Relaxed structures from a DFT study of Ta on Al's site near the interface of amorphous Al2O3 on amorphous InGaZnO4

They can include metastable forms and reference structures, such as a clean host or a free molecule. Learned potentials proposed many of the starting structures, and made any amorphous part.

A periodic cell (Al51Ga20In20O158TaZn20, charge +2), relaxed in r2SCAN:
270
Lattice="11 0 0 0 11 0 0 0 25.6374" pbc="T T T"
O 7.694 9.541 0.148
O 0.315 9.936 0.209
Ga 8.383 3.737 0.299
In 2.573 3.941 0.459
Zn 3.588 0.537 0.682
Zn 7.3 0.406 0.915
O 5.867 7.314 0.894
O 8.975 5.313 1.122
O 3.881 5.45 1.149
O 1.358 7.752 1.147
In 9.539 9.075 1.089
O 5.824 3.208 1.229
Ga 5.698 5.16 1.18
In 10.964 6.122 1.174
In 3.478 7.522 1.164
O 3.093 2.223 1.63
O 9.108 2.622 1.608
O 3.374 9.784 1.577
O 0.422 0.946 1.728
Zn 0.02 2.879 1.657
Zn 1.492 9.77 1.853
O 0.971 4.467 2.152
O 5.873 0.259 2.322
O 8.768 10.651 2.349
O 9.645 7.53 2.537
Ga 5.774 2.073 2.625
O 6.379 5.505 2.904
Zn 8.456 5.811 3.009
Ga 10.348 0.319 3.084
O 4.28 7.649 3.111
Ga 2.813 2.021 3.429
Zn 8.852 2.872 3.525
O 0.353 9.724 3.461
In 4.267 9.844 3.503
O 1.073 6.698 3.678
O 7.181 2.049 3.812
O 4.572 2.636 3.925
O 2.841 0.312 4.039
Ga 1.326 4.851 3.975
Ga 10.756 7.956 3.975
Zn 4.999 4.659 4.085
In 7.373 10.915 4.186
O 1.56 2.975 4.323
O 9.373 4.536 4.264
In 6.033 7.298 4.332
Zn 2.881 7.081 4.355
O 6.038 9.357 4.423
O 10.068 1.445 4.486
O 3.192 5.141 4.566
O 7.935 6.851 4.997
Zn 1.581 10.176 5.03
O 2.958 8.834 5.126
O 8.785 10.055 5.476
Ga 5.651 2.385 5.577
O 6.183 4.168 5.571
Zn 0.092 2.951 5.673
O 10.661 8.107 5.763
O 6.519 0.845 5.943
O 0.84 4.909 5.889
In 8.308 4.944 6
O 5.005 6.79 6.118
In 2.753 4.053 6.43
In 9.762 0.542 6.533
O 4.069 2.312 6.606
In 8.684 8.229 6.624
O 0.825 10.742 6.72
Zn 0.289 6.529 6.764
O 9.649 2.646 6.991
In 3.87 8.293 6.963
Zn 2.675 0.915 7.157
O 1.438 2.53 7.184
O 4.111 10.388 7.333
Zn 5.642 5.392 7.406
O 9.41 6.28 7.391
O 1.747 7.675 7.603
In 6.328 10.807 7.704
O 7.414 4.448 7.821
O 7.002 8.785 7.772
Ga 0.801 9.283 7.897
O 3.985 4.505 8.039
O 8.409 0.404 8.17
In 8.057 2.559 8.526
O 6.044 1.881 8.623
Ga 4.374 2.709 8.575
O 10.09 9.006 8.565
In 0.229 3.056 8.831
Zn 8.53 5.521 9.048
O 3.298 1.163 9.131
O 4.182 8.315 9.068
O 5.91 6.11 9.277
Ga 3.849 10.204 9.254
O 1.923 9.751 9.351
O 10.923 1.085 9.458
O 9.428 3.811 9.648
Zn 2.237 7.585 9.585
In 6.302 8.142 9.662
O 5.682 10.393 9.818
O 1.7 3.895 10.005
Zn 1.606 0.508 10.111
Ga 9.979 7.905 10.111
In 9.322 10.972 10.059
O 8.304 7.08 10.22
O 4.536 3.41 10.389
Ga 4.685 5.279 10.352
O 0.47 6.909 10.355
Zn 6.069 1.29 10.55
O 8.021 1.553 10.583
O 3.189 6.398 10.771
Ga 2.877 2.997 11.2
O 9.76 9.369 11.28
In 1.208 5.325 11.595
O 2.16 1.392 11.68
In 9.167 2.876 11.733
O 3.399 9.37 11.786
O 5.432 5.928 12.02
Zn 7.525 6.299 11.97
Ga 4.229 7.51 11.96
O 5.907 8.481 11.952
O 5.199 1.228 12.236
O 10.96 3.667 12.25
O 8.119 4.562 12.401
Zn 5.015 10.328 12.378
O 2.835 4.222 12.542
O 10.095 1.048 12.693
Ga 0.911 1.271 13.003
Ga 9.81 8.947 13.088
O 8.317 7.758 13.214
Ga 2.298 9.128 13.282
Zn 4.354 4.889 13.426
O 0.558 8.28 13.384
O 3.261 7.381 13.494
O 0.609 5.609 13.638
Ga 5.934 2.045 13.671
O 7.792 2.195 13.737
Ga 6.704 8.446 13.756
O 1.519 10.753 13.862
O 5.878 3.847 14.026
Al 0.067 3.994 14.039
Al 7.754 4.072 14.056
O 6.261 10.198 14.052
O 0.954 2.486 14.335
Al 0.672 6.996 14.624
O 9.512 9.95 14.583
In 9.32 1.079 14.752
O 9.447 3.807 14.833
O 7.483 5.587 15.048
O 3.128 9.261 15.091
O 5.755 7.622 15.22
O 4.134 5.717 15.327
Al 3.652 7.532 15.307
O 5.332 1.461 15.363
O 10.234 7.255 15.593
Al 1.938 10.461 15.586
O 1.988 6.796 15.74
Al 6.198 10.943 15.651
O 3.079 3.41 15.806
Al 5.834 5.708 15.812
Al 8.679 6.505 16.027
Al 9.854 8.99 16.05
Al 1.424 2.522 16.067
O 0.68 4.268 16.085
Al 2.463 5.063 16.064
O 7.842 0.33 16.2
O 2.259 0.992 16.299
Al 4.614 2.784 16.381
O 8.211 8.254 16.36
O 0.499 9.675 16.36
O 10.543 1.872 16.487
Al 9.848 3.59 16.65
O 5.753 4.123 16.77
O 5.561 9.774 16.804
Al 6.531 8.227 16.913
O 8.095 2.845 17.223
O 8.965 5.172 17.195
O 3.983 7.683 17.287
O 6.659 6.402 17.374
Al 7.296 4.36 17.596
Al 7.929 1.187 17.736
O 2.545 5.218 17.841
Al 4.214 9.323 17.84
O 2.765 10.189 17.756
O 4.308 1.963 17.905
Al 2.662 1.065 18.123
O 1.564 2.577 18.056
Al 1.021 9.592 18.066
Al 2.764 6.88 18.322
O 10.35 3.528 18.489
O 10.211 9.098 18.537
O 6.505 0.594 18.627
Al 10.899 1.793 18.607
Al 1.194 4.302 18.628
O 1.407 7.959 18.58
O 6.753 8.521 18.712
O 0.864 0.2 18.84
O 9.323 0.83 18.757
O 0.172 5.749 18.954
Al 7.237 6.811 19.127
Al 9.487 5.055 19.181
O 7.479 4.756 19.322
O 8.973 6.843 19.311
Al 10.717 7.452 19.26
Al 5.123 1.564 19.441
Al 9.504 10.306 19.625
O 4.603 9.377 19.656
Al 6.411 10.046 19.698
O 3.378 0.929 19.883
O 3.53 6.735 19.926
O 1.966 4.223 20.336
O 0.462 1.918 20.443
O 6.017 6.432 20.385
O 5.962 2.862 20.456
O 7.999 10.144 20.466
Al 0.965 0.201 20.713
Al 4.893 7.799 20.735
Al 6.216 4.668 20.759
O 5.634 0.387 20.872
O 9.768 4.712 20.919
O 2.094 9.774 20.872
Al 3.775 10.519 20.921
Al 2.999 5.486 21.049
O 0.089 7.506 21.003
O 10.432 10.373 21.089
Al 1.333 2.995 21.453
O 6.191 8.773 21.622
Al 6.645 1.704 21.734
Al 0.083 5.768 21.734
Al 1.653 8.165 21.742
O 4.445 4.671 21.77
O 3.614 8.174 22.003
O 1.829 6.276 22.105
Al 7.618 9.65 22.099
O 8.279 2.368 22.215
O 7.215 4.838 22.317
Al 8.933 4.172 22.38
O 1 0.456 22.544
O 2.713 2.448 22.497
O 0.438 3.948 22.605
O 3.883 10.946 22.732
Al 4.173 3.328 22.902
Al 10.615 10.251 22.872
O 7.122 0.165 23.026
O 9.05 9.07 22.998
O 5.585 2.232 23.113
O 9.881 5.917 23.072
Al 2.473 0.846 23.3
O 0.741 8.819 23.277
Al 4.117 8.103 23.632
Al 5.396 0.144 23.683
Al 6.648 5.696 23.726
Al 9.47 7.473 23.693
Al 8.633 1.634 23.818
O 5.336 6.848 23.914
O 9.989 0.526 24.181
O 9.315 3.546 24.193
O 7.789 7.028 24.238
Al 0.107 3.954 24.302
O 5.282 9.37 24.3
O 4.125 3.528 24.656
O 2.85 8.075 24.799
O 2.17 0.552 24.967
Al 1.063 8.411 25.029
Al 5.711 2.647 25.096
O 6.68 4.606 25.139
Ta 6.556 8.204 25.119
O 7.522 1.968 25.204
O 1.013 5.166 25.192
O 10.307 7.666 25.239
O 5.187 0.898 25.267
O 0.595 2.599 25.336
Al 0.455 0.771 25.479

A periodic cell (Al51Ga20In20O158TaZn20), relaxed in r2SCAN:
270
Lattice="11 0 0 0 11 0 0 0 25.6374" pbc="T T T"
O 7.686 9.546 0.109
O 0.313 9.929 0.161
Ga 8.358 3.735 0.296
In 2.556 3.942 0.464
Zn 3.581 0.541 0.699
Zn 7.359 0.439 0.941
O 5.858 7.326 0.885
O 8.959 5.308 1.091
O 3.872 5.457 1.111
O 1.338 7.75 1.133
In 9.531 9.063 1.082
O 5.795 3.195 1.2
Ga 5.682 5.143 1.173
In 10.951 6.113 1.193
In 3.458 7.526 1.169
O 3.075 2.225 1.631
O 9.084 2.603 1.583
O 3.352 9.783 1.566
O 0.403 0.93 1.707
Zn 0.001 2.867 1.666
Zn 1.467 9.764 1.843
O 0.973 4.454 2.134
O 5.865 0.265 2.288
O 8.75 10.655 2.313
O 9.628 7.516 2.528
Ga 5.743 2.074 2.613
O 6.368 5.489 2.88
Zn 8.434 5.815 2.999
Ga 10.328 0.306 3.073
O 4.252 7.645 3.109
Ga 2.788 2.028 3.436
Zn 8.839 2.874 3.517
O 0.332 9.716 3.451
In 4.228 9.842 3.512
O 1.046 6.692 3.658
O 7.156 2.066 3.794
O 4.548 2.645 3.918
O 2.81 0.318 4.045
Ga 1.299 4.848 3.977
Ga 10.728 7.949 3.98
Zn 4.981 4.672 4.083
O 9.39 4.543 4.231
In 7.333 10.918 4.162
O 1.515 2.976 4.305
In 6.014 7.298 4.335
Zn 2.851 7.081 4.359
O 6 9.361 4.43
O 10.05 1.457 4.451
O 3.17 5.142 4.571
O 7.927 6.84 4.982
Zn 1.546 10.177 5.04
O 2.926 8.834 5.132
O 8.766 10.044 5.418
Ga 5.634 2.404 5.567
O 6.171 4.183 5.563
Zn 0.092 2.971 5.684
O 10.656 8.125 5.773
O 6.481 0.85 5.922
O 0.832 4.93 5.9
In 8.325 4.93 5.989
O 4.988 6.798 6.129
In 9.738 0.552 6.462
In 2.75 4.113 6.476
O 4.059 2.354 6.621
In 8.643 8.225 6.578
O 0.81 10.768 6.741
Zn 0.272 6.545 6.784
O 9.635 2.669 6.969
In 3.847 8.303 6.968
Zn 2.656 0.942 7.15
O 1.435 2.562 7.198
O 4.089 10.41 7.343
Zn 5.656 5.406 7.39
O 9.393 6.303 7.399
O 1.724 7.693 7.635
In 6.3 10.819 7.689
O 7.4 4.448 7.813
O 6.998 8.812 7.78
Ga 0.787 9.308 7.914
O 8.392 0.42 8.108
O 4.003 4.533 8.099
In 8.049 2.557 8.497
O 6.035 1.873 8.625
Ga 4.373 2.713 8.58
O 10.087 9.052 8.643
In 0.215 3.078 8.836
Zn 8.503 5.534 9.035
O 4.168 8.333 9.082
O 3.272 1.194 9.152
O 5.933 6.129 9.278
Ga 3.827 10.23 9.257
O 1.91 9.781 9.379
O 10.877 1.159 9.606
O 9.395 3.814 9.641
Zn 2.24 7.621 9.604
In 6.301 8.163 9.661
O 5.643 10.408 9.861
O 1.723 3.894 10.004
In 9.305 10.89 9.951
Zn 1.577 0.533 10.141
Ga 9.983 7.9 10.157
Ga 4.682 5.276 10.302
O 8.313 7.07 10.255
O 4.563 3.401 10.409
O 0.494 6.933 10.409
Zn 6.073 1.3 10.554
O 8.026 1.488 10.579
O 3.197 6.397 10.77
Ga 2.893 2.983 11.189
O 9.771 9.372 11.326
In 1.264 5.34 11.586
O 2.172 1.394 11.727
In 9.172 2.834 11.666
O 3.39 9.351 11.82
O 5.438 5.914 12.007
Zn 7.521 6.25 11.953
Ga 4.232 7.497 11.968
O 5.901 8.474 11.98
O 10.943 3.705 12.156
O 5.212 1.222 12.258
Zn 5.038 10.319 12.328
O 8.133 4.513 12.416
O 2.844 4.206 12.541
O 10.124 1.13 12.808
Ga 0.948 1.294 13.071
Ga 9.804 8.906 13.107
O 8.317 7.708 13.245
Ga 2.295 9.118 13.304
Zn 4.37 4.878 13.398
O 0.566 8.255 13.43
O 3.265 7.353 13.508
Ga 5.934 2.032 13.694
O 0.656 5.564 13.693
O 7.785 2.184 13.831
Ga 6.706 8.427 13.757
Al 0 3.976 13.896
O 1.515 10.752 13.903
O 5.874 3.837 14.041
Al 7.763 4.045 14.071
O 6.282 10.182 14.062
O 0.986 2.596 14.355
O 9.503 9.906 14.605
Al 0.686 6.966 14.657
In 9.312 1.033 14.786
O 9.489 3.864 14.851
O 7.478 5.555 15.063
O 3.123 9.239 15.107
O 5.751 7.6 15.226
O 4.137 5.694 15.336
Al 3.665 7.512 15.31
O 5.326 1.435 15.384
O 10.243 7.22 15.622
Al 1.941 10.44 15.62
Al 6.205 10.92 15.655
O 3.074 3.393 15.839
Al 5.832 5.674 15.818
O 2 6.777 15.777
Al 8.683 6.468 16.026
Al 1.404 2.524 16.102
Al 2.505 5.054 16.1
Al 9.848 8.955 16.073
O 7.844 0.282 16.23
O 2.242 0.989 16.304
Al 4.606 2.754 16.396
O 0.718 4.258 16.407
O 8.206 8.208 16.375
O 0.491 9.654 16.374
O 10.537 1.863 16.456
Al 9.85 3.571 16.671
O 5.741 4.092 16.783
O 5.559 9.754 16.802
Al 6.518 8.197 16.916
O 8.079 2.811 17.213
O 8.94 5.143 17.211
O 3.992 7.679 17.291
O 6.632 6.373 17.385
Al 7.285 4.326 17.604
O 2.749 10.175 17.738
Al 7.92 1.16 17.752
Al 4.21 9.32 17.836
O 4.297 1.93 17.915
O 2.625 5.213 17.875
Al 2.649 1.045 18.136
O 1.547 2.522 18.108
Al 1.008 9.57 18.077
Al 2.773 6.881 18.323
O 10.294 3.477 18.52
Al 1.144 4.312 18.456
O 10.192 9.067 18.528
O 6.496 0.563 18.635
O 1.402 7.941 18.578
Al 10.894 1.778 18.675
O 6.745 8.498 18.713
O 9.323 0.807 18.759
O 0.843 0.163 18.865
O 0.126 5.739 18.854
Al 7.219 6.786 19.129
Al 9.471 5.03 19.182
Al 10.702 7.419 19.244
O 7.462 4.726 19.328
O 8.95 6.819 19.334
Al 5.113 1.527 19.448
O 4.583 9.361 19.642
Al 9.506 10.283 19.626
Al 6.399 10.005 19.725
O 3.358 0.895 19.887
O 3.512 6.747 19.935
O 1.89 4.251 20.292
O 5.953 2.831 20.446
O 5.994 6.407 20.378
O 0.437 1.879 20.482
O 8 10.149 20.464
Al 0.962 0.165 20.734
Al 4.879 7.782 20.725
Al 6.188 4.64 20.753
O 5.61 0.362 20.867
O 9.778 4.689 20.912
O 2.084 9.738 20.861
Al 3.762 10.487 20.929
Al 2.97 5.465 21.012
O 0.105 7.451 20.977
O 10.429 10.332 21.093
Al 1.32 3.011 21.417
O 6.2 8.773 21.549
Al 6.631 1.675 21.742
O 4.418 4.643 21.723
Al 0.1 5.732 21.744
Al 1.649 8.137 21.738
O 3.624 8.188 22
O 1.847 6.265 22.116
Al 7.611 9.645 22.094
O 8.265 2.356 22.2
O 7.197 4.831 22.299
Al 8.912 4.173 22.363
O 2.695 2.437 22.456
O 1.005 0.404 22.554
O 0.458 3.956 22.604
O 3.866 10.941 22.725
Al 4.15 3.321 22.883
Al 10.604 10.227 22.882
O 7.075 0.144 22.997
O 9.034 9.053 22.989
O 5.571 2.246 23.093
O 9.863 5.904 23.052
Al 2.466 0.851 23.299
O 0.717 8.777 23.256
Al 4.1 8.074 23.634
Al 5.373 0.116 23.686
Al 6.637 5.685 23.718
Al 9.459 7.456 23.689
Al 8.658 1.678 23.819
O 5.325 6.829 23.888
O 9.976 0.526 24.156
O 9.306 3.538 24.16
O 7.775 7.016 24.22
Al 0.099 3.954 24.3
O 5.268 9.348 24.274
O 4.095 3.527 24.63
O 2.828 8.06 24.783
O 2.169 0.579 24.965
Al 1.044 8.389 25.019
Al 5.688 2.64 25.072
O 6.664 4.588 25.113
Ta 6.554 8.204 25.113
O 5.145 0.904 25.235
O 7.507 1.966 25.173
O 0.994 5.17 25.181
O 10.295 7.65 25.224
O 0.562 2.593 25.323
Al 0.451 0.766 25.473

A periodic cell (Al51Ga20In20O158TaZn20, charge +1, net moment 1 μB), relaxed in r2SCAN:
270
Lattice="11 0 0 0 11 0 0 0 25.6374" pbc="T T T"
O 0.178 9.88 0.148
Ga 8.341 3.672 0.336
In 2.521 3.896 0.487
O 5.577 7.255 0.551
Zn 6.939 0.178 0.744
Zn 3.541 0.481 0.671
In 9.288 8.989 0.943
Ga 5.617 5.249 1.109
O 8.899 5.287 1.077
In 3.389 7.506 1.141
O 5.765 3.272 1.236
O 3.776 5.401 1.207
In 10.896 6.093 1.201
O 1.246 7.76 1.178
O 3.038 2.169 1.637
O 9.127 2.604 1.633
O 3.224 9.755 1.559
O 0.358 0.858 1.716
Zn 0.026 2.811 1.73
Zn 1.333 9.736 1.835
O 0.932 4.444 2.151
O 8.594 10.571 2.227
O 5.683 0.239 2.301
O 9.539 7.512 2.483
Ga 5.657 2.069 2.566
O 6.309 5.6 2.83
Ga 10.165 0.247 2.987
Zn 8.368 5.806 2.955
O 4.207 7.652 3.083
Ga 2.743 2.003 3.445
Zn 8.772 2.858 3.526
O 0.227 9.712 3.462
In 4.142 9.838 3.483
O 7.076 2.035 3.74
O 0.958 6.675 3.666
O 4.494 2.658 3.902
Ga 10.635 7.947 3.934
Zn 4.934 4.682 3.999
Ga 1.256 4.839 3.978
O 2.773 0.32 4.111
In 7.256 10.904 4.116
O 9.308 4.545 4.217
O 1.45 2.955 4.29
Zn 2.78 7.08 4.301
In 5.957 7.318 4.319
O 9.951 1.397 4.392
O 5.905 9.379 4.453
O 3.128 5.143 4.552
O 7.865 6.865 4.973
Zn 1.455 10.157 5.01
O 2.846 8.816 5.108
O 8.683 10.02 5.38
Ga 5.629 2.419 5.513
O 6.139 4.209 5.492
Zn 0.082 2.949 5.694
O 10.594 8.113 5.737
O 6.513 0.89 5.917
O 0.809 4.916 5.908
In 8.26 4.96 5.955
O 4.953 6.802 6.12
In 9.679 0.525 6.397
In 2.745 4.113 6.455
O 4.07 2.361 6.6
In 8.603 8.219 6.555
Zn 0.236 6.552 6.745
O 0.751 10.762 6.721
In 3.8 8.309 6.927
O 9.642 2.624 6.952
Zn 2.67 0.942 7.107
O 1.447 2.551 7.19
O 4.074 10.412 7.304
Zn 5.625 5.414 7.373
O 9.351 6.3 7.374
O 1.687 7.7 7.617
In 6.293 10.82 7.653
O 7.372 4.427 7.778
O 6.98 8.812 7.761
Ga 0.768 9.321 7.909
O 8.392 0.404 8.091
O 3.988 4.532 8.077
In 8.053 2.544 8.471
O 6.039 1.864 8.617
Ga 4.381 2.715 8.558
O 10.075 9.05 8.637
In 0.223 3.062 8.828
Zn 8.473 5.525 9.009
O 4.15 8.331 9.039
O 3.283 1.189 9.131
Ga 3.825 10.23 9.219
O 5.932 6.125 9.266
O 1.908 9.787 9.36
O 10.893 1.161 9.627
O 9.393 3.81 9.612
Zn 2.24 7.617 9.584
In 6.281 8.163 9.636
O 5.644 10.39 9.822
In 9.322 10.885 9.927
O 1.729 3.885 9.997
Zn 1.601 0.538 10.14
Ga 9.981 7.888 10.142
O 8.308 7.066 10.235
Ga 4.693 5.28 10.316
O 4.574 3.408 10.386
O 0.494 6.923 10.392
Zn 6.091 1.277 10.528
O 8.044 1.48 10.562
O 3.208 6.411 10.77
Ga 2.915 2.986 11.18
O 9.78 9.368 11.305
In 1.276 5.333 11.568
O 2.203 1.395 11.727
In 9.179 2.834 11.658
O 3.406 9.356 11.818
Zn 7.539 6.263 11.947
O 5.452 5.92 12.01
Ga 4.246 7.501 11.976
O 5.916 8.483 11.978
O 5.248 1.218 12.238
O 10.958 3.69 12.155
Zn 5.048 10.323 12.331
O 8.162 4.532 12.42
O 2.875 4.216 12.528
O 10.15 1.13 12.799
Ga 0.971 1.305 13.064
Ga 9.838 8.912 13.084
O 8.342 7.728 13.24
Ga 2.326 9.131 13.31
Zn 4.391 4.881 13.421
O 0.605 8.26 13.409
O 3.3 7.375 13.53
Ga 5.976 2.03 13.67
O 0.69 5.555 13.672
O 7.826 2.203 13.806
Ga 6.73 8.446 13.751
Al 0.021 3.975 13.892
O 1.538 10.763 13.908
O 5.896 3.832 14.045
Al 7.783 4.065 14.074
O 6.292 10.191 14.079
O 0.99 2.586 14.377
Al 0.745 6.96 14.625
O 9.572 9.925 14.584
In 9.345 1.051 14.771
O 9.517 3.874 14.866
O 7.51 5.581 15.074
O 3.147 9.256 15.133
Al 3.689 7.535 15.339
O 5.805 7.638 15.258
O 5.363 1.457 15.364
O 4.185 5.727 15.362
O 10.292 7.222 15.569
Al 1.959 10.455 15.618
Al 6.217 10.938 15.67
O 3.113 3.421 15.827
O 2.032 6.784 15.779
Al 5.877 5.746 15.855
Al 8.741 6.487 16.013
Al 9.926 8.95 16.016
Al 1.458 2.541 16.115
Al 2.551 5.08 16.135
O 7.874 0.314 16.208
O 2.274 0.989 16.326
Al 4.675 2.811 16.352
O 0.758 4.27 16.419
O 8.293 8.235 16.387
O 0.541 9.651 16.424
O 10.558 1.868 16.512
Al 9.884 3.601 16.684
O 5.796 4.15 16.788
Al 6.604 8.237 16.928
O 5.599 9.778 16.859
O 8.121 2.855 17.235
O 8.983 5.19 17.224
O 4.042 7.676 17.35
O 6.692 6.434 17.425
Al 7.334 4.385 17.615
Al 8.005 1.19 17.724
O 2.851 10.202 17.838
O 4.376 1.988 17.868
O 2.663 5.218 17.921
Al 4.279 9.296 17.932
Al 2.727 1.084 18.137
O 1.601 2.553 18.117
Al 1.086 9.583 18.13
Al 1.138 4.33 18.438
Al 2.871 6.87 18.425
O 10.328 3.498 18.522
O 6.567 0.62 18.599
Al 10.918 1.774 18.628
O 1.53 7.971 18.669
O 6.861 8.574 18.71
O 10.316 9.043 18.663
O 9.339 0.744 18.792
O 0.148 5.779 18.782
O 0.908 0.202 18.865
Al 9.524 5.074 19.211
Al 7.305 6.859 19.194
O 7.508 4.815 19.334
Al 10.845 7.41 19.34
Al 5.207 1.619 19.396
O 9.044 6.871 19.482
Al 6.479 10.119 19.615
Al 9.483 10.214 19.685
O 4.729 9.335 19.817
O 3.498 1.01 19.854
O 3.606 6.692 20.031
O 6.097 2.844 20.395
O 1.752 4.334 20.374
O 0.406 1.906 20.451
O 6.108 6.521 20.495
O 7.965 10.005 20.56
Al 0.931 0.224 20.728
Al 6.273 4.668 20.748
O 5.719 0.379 20.857
O 9.867 4.677 20.913
O 2.191 9.92 20.855
Al 3.88 10.656 20.926
Al 3.06 5.344 20.992
Al 4.925 7.793 21.03
O 0.544 7.256 21.06
O 10.473 10.266 21.108
Al 1.256 2.995 21.453
O 4.524 4.521 21.608
Al 6.683 1.721 21.745
Al 0.235 5.603 21.843
Al 1.723 8.457 21.755
O 3.473 8.075 22.132
O 8.328 2.331 22.209
O 6.174 8.643 22.245
Al 7.604 9.65 22.247
O 7.266 4.759 22.277
Al 8.999 4.138 22.374
O 0.946 0.489 22.541
O 2.659 2.468 22.455
O 2.25 5.8 22.523
O 3.878 0.085 22.679
O 0.352 3.861 22.667
Al 4.146 3.302 22.867
Al 10.587 10.252 22.926
O 9.915 5.91 23.033
O 9.092 9.049 23.017
O 7.104 0.202 23.078
O 5.574 2.246 23.08
Al 2.425 0.864 23.297
O 0.793 8.889 23.269
Al 3.358 6.869 23.436
Al 5.332 0.21 23.715
Al 6.609 5.594 23.66
O 5.096 6.529 23.68
Al 9.311 7.388 23.691
Al 8.589 1.633 23.85
O 7.623 6.994 24.063
O 9.945 0.525 24.176
O 9.28 3.526 24.215
Al 0.055 3.88 24.381
O 5.012 9.612 24.501
O 4.067 3.554 24.609
Ta 6.135 8.209 24.698
O 2.64 7.676 24.772
O 2.12 0.502 24.949
Al 0.95 8.343 25.035
Al 5.7 2.748 25.105
O 6.611 4.544 25.082
O 7.477 1.982 25.216
O 0.948 5.122 25.212
O 10.224 7.59 25.185
O 5.155 1.006 25.299
O 0.578 2.537 25.372
Al 0.401 0.713 25.488
O 7.458 9.361 25.57
